Simulation summary

| compound | space group | case | theory | sum of N atomic spin populations [electrons] | sum of Os atomic spin populations [electrons] | sum of Si atomic spin populations [electrons] |
|---|---|---|---|---|---|---|
| β-Si3N4 | P63/m | Os on Si's site, charge -1, spin 1/2, about Cs symmetry | HSE | 0.28 | 0.66 | 0.07 |